First-principles data

With DFT-PBEsol, we obtain for PbBaF₆ in R-3 a bulk modulus of 37 GPa.

With AM05, we obtain for La2PtS in R-3m (on the lattice of La2PtSe) a calculated band gap of 0.0 eV.

Calculations on SnZn₂O₄ in Cmmm with r²SCAN-L yield a volume of 12 Å³ per atom.

With M06-SX, we obtain for RbAsS2 in Cc (+1% biaxial strain in the (010) plane) a calculated band gap of 3.1 eV.